Calculated properties

When InGaAl2Se6 in Cm is calculated with PBEsol+D3(BJ) (remark: doubtful: it includes the strain energy of another functional's geometry), the energy relative to the composition-weighted average of InAlSe₃ and GaAlSe₃ in their Cmc21 forms is 3.606 meV/atom.